Computed values

crystal & symmetry & case & functional & remark & result \\
\hline
AgNiSO4F & P-1 & neutral O vacancy (site 2 of 4), 32-atom cell & HSE06 & - & computed largest E$_g$ near the Fermi energy 3.735 eV; computed ε(lowest unoccupied) − ε(highest occupied) 3.735 eV; total spin moment per cell 0.000 μB; maximum spin magnetic moment on a single atom 1.781 μB \\
NiAu$_2$Sn$_4$(001) slab & C2/m, monoclinic & 11.5 Å film & GAM & - & computed band gap 0.00 eV \\
Ba$_2$Cu$_6$P$_3$(10$\bar{1}$0) slab & P$\bar{6}$2m, hexagonal & 20.0 Å film & r2SCAN & doubtful: the cells may differ in a second way, such as a distortion that only some of them made, so their differences needn't come from the stated change & γ$_{surf}$ 0.64 J/m2 \\
monoclinic LaO8ScTa2 & P2, no. 3 & - & MACE-MPA-0 (machine-learned potential) & - & mean atomic volume 13.2 Å³/atom \\